DFT results

According to DFT-PBE, orthorhombic HfZrNb2O8 (space group C222) (remark: doubtful: it includes the strain energy of another functional's geometry) has an energy of formation of -2.95 eV per atom. At the DFT-PBE level, a sheet of ZrSnS4 shows an energy of formation of -0.92 eV per atom. According to DFT-r2SCAN, trigonal Nb5Mn5Si6 (space group P31m) (remark: doubtful) has an energy of formation of -0.45 eV per atom. According to DFT-r2SCAN, orthorhombic Hf2ZrMoN4 (space group Pmm2) (remark: doubtful: it includes the strain energy of another functional's geometry) has an energy of formation of -1.59 eV per atom. At the DFT (LDA) level, Zn6HgTe7 (space group R3m) shows an energy of formation of -0.22 eV per atom. According to DFT (LDA), NaCl-type tin monosulfide (remark: doubtful: it includes the strain energy of another functional's geometry) has an energy of formation of -0.52 eV per atom. Measurements on SnS (Pnma) find a formation enthalpy of -100 kJ/mol (298 K). According to PET-OMat-S (machine-learned potential), trigonal NiAgCu2 (space group P-3m1) has an energy of formation of 0.13 eV per atom. According to DFT-PBEsol, trigonal K2AuCl3 (space group P-3m1) has an energy of formation of -1.23 eV per atom. According to MACE-MPA-0 (machine-learned potential), BaWSb2 (space group I4/mmm) has an energy of formation of -0.12 eV per atom. According to MACE-MPA-0 (machine-learned potential), tetragonal SrLaGaO4 (strontium lanthanum gallate) (space group I4mm) has an energy of formation of -2.87 eV per atom. At the revTPSS level, rhombohedral ScZnAlO4 (space group R3m) (remark: doubtful: it includes the strain energy of another functional's geometry) shows an energy of formation of -2.75 eV per atom. At the MACE-MPA-0 (machine-learned potential) level, hexagonal La2BiAlO6 (space group P-6m2) shows an energy of formation of -2.84 eV per atom.